Computed values

When a germanium atom occupying a carbon lattice site (Ge_C) (next to 3 Mo and 1 W) in W2MoSiC4 in #156 (1 in 16) is calculated with r²SCAN+SOC, the density of states within about 0.4 eV of the Fermi level is 0.429 states/eV per atom.
We ran HSE12 on a vanadium atom occupying a molybdenum lattice site in Ta3Mo2 in #139 (1 in 10) and found that its density of states within about 0.4 eV of the Fermi level is 0.667 states/eV per atom.
When Li substituting for Zn (site 2 of 3) in Ba2Zn4In3Sn in P-4m2 (1 in 16) is calculated with GGA-PBEsol, the density of states within about 0.4 eV of the Fermi level is 0.430 states/eV per atom.
When ordered Mo0.25W0.75SiGe in #71 is calculated with GGA-PBEsol, the density of states within about 0.4 eV of the Fermi level is 0.196 states/eV per atom and the energy of mixing from MoSiGe and WSiGe in the Cmmm structure is 0.321 meV/atom.
We ran OFR2 on an arsenic atom occupying an oxygen lattice site (As_O) (site 1 of 2) in 6H-BaRuO3 (1 in 18) and found that its density of states within about 0.4 eV of the Fermi level is 0.666 states/eV per atom.
We ran r²SCAN+D3(BJ) on L12 Pt3Sn in #221 and found that its density of states within about 0.4 eV of the Fermi level is 0.314 states/eV per atom.
We ran r²SCAN+rVV10 on La3Co3Sb in P63/m (remark: doubtful: the cells may differ in a second way, such as a distortion that only some of them made, so their differences needn't come from the stated change) and found that its density of states within about 0.4 eV of the Fermi level is 0.948 states/eV per atom, its spin polarisation near the Fermi level is -44.19 % and its largest spin moment on one atom is 1.576 μB.
We ran mBEEF on Co2Al5 in P63/mmc and found that its density of states within about 0.4 eV of the Fermi level is 0.259 states/eV per atom.
We ran GGA-PBEsol on a silver atom occupying a palladium lattice site (Ag_Pd) in Ca2PdCuP2 in #187 (1 in 4) (remark: doubtful) and found that its density of states within about 0.4 eV of the Fermi level is 0.206 states/eV per atom.
We ran r²SCAN on a neutral Pt vacancy (site 2 of 4) in Pt9Pd2Au in P4/mmm (24-atom cell) and found that its density of states within about 0.4 eV of the Fermi level is 1.300 states/eV per atom.
We ran HSE on an indium atom occupying a gold lattice site (In_Au) in Mg2PdAu4Zn in #123 (1 in 16) (remark: doubtful) and found that its density of states within about 0.4 eV of the Fermi level is 0.239 states/eV per atom.
We ran HSEsol on a zirconium atom occupying a vanadium lattice site (Zr_V) in V4Cr3Ir in #123 (1 in 16) and found that its density of states within about 0.4 eV of the Fermi level is 0.465 states/eV per atom.
We ran r²SCAN+D3(BJ) on ordered NbTe1.75S0.25 in #156 (remark: doubtful: the cells may differ in a second way, such as a distortion that only some of them made, so their differences needn't come from the stated change) and found that its density of states within about 0.4 eV of the Fermi level is 0.701 states/eV per atom and its energy of mixing from NbTe2 and NbS2 in the P-3m1 structure is 14.57 meV/atom.
We ran HSE on a gold atom occupying a platinum lattice site (Au_Pt) in CaYPt2 in #225 (1 in 16) and found that its density of states within about 0.4 eV of the Fermi level is 0.398 states/eV per atom.
When a neutral aluminum monovacancy (V_Al) (next to 8 Al and 4 Cu) in CuAl7 in #1 (32-atom cell) is calculated with r²SCAN, the density of states within about 0.4 eV of the Fermi level is 0.328 states/eV per atom.
We ran GGA-PBEsol on a neutral platinum monovacancy (V_Pt) (site 3 of 4) in ScPt9Sn2 in #123 (24-atom cell) and found that its density of states within about 0.4 eV of the Fermi level is 0.490 states/eV per atom.